Crystal  Space group  Method  Formation energy from the elements [eV atom⁻¹]
CaY$_2$Ag$_2$O$_5$  Immm, no. 71  r2SCAN  -2.50
BiOS  P-1  r2SCAN+rVV10  -0.98